- LiTiSe2 in P-3m1, trigonal, at 4 GPa: DFT-LDA DOS within ~0.2 eV of EF 0.513 states/eV per atom, Fermi-surface average of vF 3.842 10⁵ m/s